{"formula": "Au1 Ga3 Y1", "sg": "No. 107", "xc": "DFT (r2SCAN)", "occupation n_4d per Y atom": 2.0, "EF-referenced center of mass of the occupied Y 4d partial DOS [eV]": -2.67, "occupation n_5d per Au atom": 9.5, "EF-referenced center of mass of the occupied Au 5d partial DOS [eV]": -5.73, "occupation n_4s per Ga atom": 1.1, "EF-referenced center of mass of the occupied Ga 4s partial DOS [eV]": -7.07}
{"formula": "Cr1 Cs1 O4 Sr1", "sg": "No. 11", "xc": "r²SCAN+U", "occupation n_5p per Cs atom": 5.9, "centroid of the occupied Cs 5p PDOS (E_VBM = 0) [eV]": -8.77, "occupation n_3d per Cr atom": 4.0, "centroid of the occupied Cr 3d PDOS (E_VBM = 0) [eV]": -5.04, "occupation n_2p per O atom": 5.0, "centroid of the occupied O 2p PDOS (E_VBM = 0) [eV]": -3.97}
{"formula": "Co1 Cs2 Pd2 Se4", "sg": "No. 69", "xc": "r²SCAN+rVV10", "occupation n_4p per Se atom": 4.6, "centroid of the occupied Se 4p PDOS (E_VBM = 0) [eV]": -3.25}
{"formula": "C28H36N2O4S2", "sg": "P-1", "xc": "r²SCAN+rVV10", "occupation n_2p per N atom": 3.4, "centroid of the occupied N 2p PDOS (E_VBM = 0) [eV]": -5.73, "occupation n_3p per S atom": 3.7, "centroid of the occupied S 3p PDOS (E_VBM = 0) [eV]": -3.56}